Simulation summary

- Li2S (111) deposited on HfS2 (0001): r²SCAN+rVV10 W_sep 0.266 J m-2, shortest interatomic distance across the interface 2.87 Å, interface dipole -0.385 eV
- Ga (010)/HfO2 (101) (tetragonal zirconia type) stack: r²SCAN+rVV10 (remark: this method failed a lab check: a work of adhesion's change between two substrates) W_sep 0.730 J m-2, Wad (capped at 2γ_metal) 0.733 J m-2, θc 116 deg
- SrHg (110) deposited on LaMg (110): r²SCAN+rVV10 W_sep 1.69 J m-2, shortest interatomic distance across the interface 3.26 Å, contact potential difference Φ(film) − Φ(substrate) -0.382 eV
- ZrSi2 (001) deposited on BaAgP (11-20), fit 4: r²SCAN+rVV10 (remark: this method failed a lab check: work of separation) W_sep 1.78 J m-2
- A15 W (100) deposited on tetragonal YSi2 (001): r²SCAN+rVV10 W_sep 4.09 J m-2, shortest interatomic distance across the interface 2.38 Å, contact potential difference Φ(film) − Φ(substrate) 0.648 eV
- Al (111) deposited on Y2C (0001): r²SCAN+rVV10 W_sep 2.38 J m-2, shortest interatomic distance across the interface 3.05 Å, contact potential difference Φ(film) − Φ(substrate) 0.0250 eV
- I4/mmm In(110) on C2/m In2Ge2O7(010): r²SCAN+rVV10 (remark: this method failed a lab check: work of separation) W_sep 1.33 J m-2
- Co2MnGa (100) deposited on monoclinic Al2O3 (100): r²SCAN+rVV10 (remark: this method failed a lab check: work of separation) W_sep 1.59 J m-2
- WN (0001) deposited on Ag2BaS2 (0001), fit 2: r²SCAN+rVV10 (remark: this method failed a lab check: work of separation) W_sep 2.20 J m-2
- P63/mmc Mg(0001) on P63/mcm Zr5Si3(10-10): r²SCAN+rVV10 W_sep 2.32 J m-2, shortest interatomic distance across the interface 2.67 Å, contact potential difference Φ(film) − Φ(substrate) 0.314 eV
- F-43m BeSe(110) on Fm-3m Cs2ZrCl6(110): r²SCAN+rVV10 W_sep 0.292 J m-2, shortest interatomic distance across the interface 2.29 Å, interface dipole 1.26 eV
- LaCuO3 (01-12) deposited on CoPt (001): r²SCAN+rVV10 W_sep 4.71 J m-2, shortest interatomic distance across the interface 1.85 Å, contact potential difference Φ(film) − Φ(substrate) 1.82 eV
- Sb2Se3 (100) deposited on KYS2 (10-14), fit 2: r²SCAN+rVV10 W_sep 0.270 J m-2, shortest interatomic distance across the interface 3.08 Å, interface dipole 0.134 eV
- Si2CN4 (100) deposited on cubic CdS (110): r²SCAN+rVV10 W_sep 0.860 J m-2, shortest interatomic distance across the interface 2.16 Å, interface dipole 0.493 eV
- MgTi2O5 (110) deposited on 4H SiC (11-20): r²SCAN+rVV10 W_sep 2.25 J m-2, shortest interatomic distance across the interface 1.70 Å, interface dipole -1.42 eV
- Fm-3m NaF(100) on I-42d CuInSe2(110): r²SCAN+rVV10 W_sep 0.235 J m-2, shortest interatomic distance across the interface 2.22 Å, interface dipole -1.50 eV